| crystal | symmetry | functional | result |
|---|---|---|---|
| Cu2 Ir1 Ni1 Sc4 | R-3m | DFT-r2SCAN | spectral width of the hyperbolic regime 0.00 eV; mean ε2 over 800–2500 nm (interband only, no Drude term) 24 |
| Y6Ni2Pt | Immm | DFT-r2SCAN | imaginary dielectric function ε_2 (interband only) at 0.5 eV 73; imaginary dielectric function ε_2 (interband only) at 0.75 eV 43; imaginary dielectric function ε_2 (interband only) at 1 eV 29; imaginary dielectric function ε_2 (interband only) at 1.25 eV 26; imaginary dielectric function ε_2 (interband only) at 1.5 eV 27; imaginary dielectric function ε_2 (interband only) at 2 eV 21 |